free-standing wurtzite (P6_3mc) ZnO(0001) slab with 7 cation layers, 2×2 cell, with 2 × (OH⁻ added on the positive face and H⁺ added on the negative face), doped with 1 Mg for Zn per 36 Å² cell, dopants in the middle layers; one-shot HSE06 on r²SCAN+rVV10 orbitals and geometries (remark: not checked against measurements); solution energy (taking up rock-salt MgO and giving off wurtzite ZnO) 0.145 eV per Mg